First-principles data

Formula  Space group  Theory  E<sub>form</sub> [eV per atom]
Mo<sub>2</sub>NbTi  Imm2, no. 44  DFT-LDA  -0.1